At the r2SCAN level, the Zn_Hg defect in Cu₂HgO₄ (copper mercury oxide) (space group I4₁/a) (1/4 substitution) shows a unit-cell edge length a of 5.662 Å, a c lattice constant of 9.349 Å, an average distance from the dopant site to its 8 nearest neighbors of 2.311 Å and a ΔV/V (per-atom volumes) of -3.463 %.

According to PBEsol, Cs2Sr4BiSbO10 (space group C2/m) has an atomic volume of 16.9 Å^3/atom.

According to LDA, the neutral Al_Ga defect (site 3 of 6) in Ga₃AlAs₄ (gallium aluminum arsenide) (space group P3m1) (48-atom supercell, referenced to the pure elements) (remark: doubtful: it includes the strain energy of another functional's geometry) has an E_form of -0.36 eV.

According to r2SCAN, Pb substituting for Sb in SrZn3Sb3 (space group R-3) (1 in 12) has a substitution energy of 0.94 eV.